Simulation summary

crystal, system, functional, remark, isotropic ⁶⁹Ga hyperfine coupling [MHz], principal ⁶⁹Ga hyperfine value (smallest in size) [MHz], principal ⁶⁹Ga hyperfine value (middle in size) [MHz], principal ⁶⁹Ga hyperfine value (largest in size) [MHz]
amorphous InGaZnO4 cooled from the melt at 270 K/ps, "Ga atom (neighbours O at 1.81, 1.87 and 1.89 Å; nearest metal In at 2.93 Å; 2.34 Å from the defect) with the most spin in its sphere at an O vacancy holding one H (charge 0; as H on metal; the missing O was bonded to 1 In, 1 Ga and 2 Zn; nearest metals Zn at 1.7 Å, In at 2.1 Å, Ga at 2.3 Å, Zn at 2.4 Å and In at 3.4 Å)", HSE06 on r²SCAN geometries, not checked against measurements; a learned potential made the glass; it may ionize in a larger cell; this method's Ga and In couplings were 30 to 70% too small in two measured radicals; the isotropic part lacks core polarization; this form is never the stable one in HSE06, 1466, 1407, 1412, 1579
Ga2O3 in the amorphous phase, "Ga atom (neighbours O at 1.83, 1.86, 1.86 and 1.87 Å; nearest metal Ga at 3.05 Å; 4.07 Å from the defect) at an O vacancy (charge +1; the missing O was bonded to 3 Ga; nearest metals Ga at 1.7 Å, Ga at 1.9 Å, Ga at 2.4 Å, Ga at 3.3 Å and Ga at 3.6 Å)", HSE06 on r²SCAN geometries, not checked against measurements; a learned potential made the glass; this method's Ga and In couplings were 30 to 70% too small in two measured radicals; the isotropic part lacks core polarization; this form is never the stable one in HSE06, 82.3, 79.4, 79.6, 87.8